First-principles data

compound & symmetry & system & functional & remark & highest zone-center phonon [cm⁻¹] \\
\hline
Ruddlesden–Popper Li₂SrTa₂O₇ & I4/mmm, No. 139 & under biaxial strain of +1.2% in the (001) plane & GGA-PBE & without LO-TO splitting & 765 \\